Simulation summary

crystal & space group & case & method & vacuum work function [eV] \\
\hline
Sr$_2$AuC & - & (001) slab, about 10 Å thick, with Hg for the outermost Au & PBE+D3(BJ) & 2.83 \\
(100) tantalum tetratelluride surface & P4/mcc, no. 124 & 13.0 Å film & optB88-vdW & 4.89 \\
(100) TiWO$_4$ surface & I$\bar{4}$m2, no. 119 & 5.8 Å film & r2SCAN & 4.49 \\
(100) VNbSe$_4$ surface & Cmmm, no. 65 & 8.7 Å film & PBEsol & 5.08 \\
(001) ZrTa$_2$C$_3$ surface & Immm, no. 71 & 14.5 Å film & AM05 & 4.02 \\
Fe2As & P4/nmm & (100) surface, 8.9 Å film & PBEsol & 4.66 \\
(110) MnNiAl$_2$ surface & P4/mmm, no. 123 & 7.8 Å film & PBE & 4.78 \\
(110) IrCoAl$_2$ surface & Fm$\bar{3}$m, no. 225 & 16.5 Å film & LDA & 5.01 \\
ThCoSi3 & I4mm & (100) surface, 10.3 Å film & PBEsol & 4.03 \\
Ru2GeSi & P21 & (001) surface, 4.8 Å film & optB86b-vdW & 4.86 \\
EuGe2-type CaSi2 & P-3m1 & (11-20) surface, 11.6 Å film & LDA & 4.16 \\
(010) WMo$_2$AlN$_4$ surface & Cm, no. 8 & 7.7 Å film & r2SCAN & 4.04 \\